Computed values

isolated Pd adatom on clean β-Si3N4(0001) by r2SCAN+rVV10 (remark: the surface is metastable, as it has a lower form) => distance to the nearest N atom (at its lowest site) 2.19 Å, height above the clean surface's outermost atom (at its lowest site) 0.21 Å, Bader charge (at its lowest site) 0.11 e, magnitude of its Hirshfeld spin moment (at its lowest site) 0.00 μB
lone Ge ad-atom directly on ZrN(100), with no layer in between by r2SCAN+rVV10 (remark: the program warned about an electronic state) => distance to the nearest N atom (at its lowest site) 1.99 Å, height above the clean surface's outermost atom (at its lowest site) 1.76 Å, Bader charge (at its lowest site) -0.60 e, magnitude of its Hirshfeld spin moment (at its lowest site) 0.00 μB